[r2SCAN] AlNi9B8 [Cmcm, No. 63]: N_3d(E_F) of Ni in states/(eV·Ni atom) = 0.65, N_3p(E_F) of Al in states/(eV·Al atom) = 0.15, N_2p(E_F) of B in states/(eV·B atom) = 0.23
[HSE06] C13H11FeNO [P-1, No. 2]: calculated minimum direct band gap = 4.21 eV, calculated band gap with SOC = 4.18 eV
[r2SCAN] In3Cu2Zr3 [P-62m, No. 189]: interband contribution to ε_2 at 3 eV = 12, interband contribution to ε_2 at 5 eV = 11
[r2SCAN] AlRhLa2 [Amm2, No. 38]: optical reflectivity R at 450 nm = 53 %, optical reflectivity R at 550 nm = 62 %, optical reflectivity R at 633 nm = 63 %, optical reflectivity R at 650 nm = 63 %